Task: estimate the r2SCAN meta-GGA result for ordered Mg0.5Zn0.5O (Pmc21).
Answer: shear elastic modulus 46 GPa and E 124 GPa

Task: estimate the r2SCAN+U result for Cu2PdO3 (C2/c).
Answer: shear elastic modulus 37 GPa and E 105 GPa

Task: estimate the r2SCAN meta-GGA result for AsBa3GeO5Sc2V2 (I4mm).
Answer: shear elastic modulus 48 GPa and E 122 GPa

Task: estimate the r2SCAN meta-GGA result for barium digermanide (BaGe2) (P4332).
Answer: shear elastic modulus 28 GPa and E 71 GPa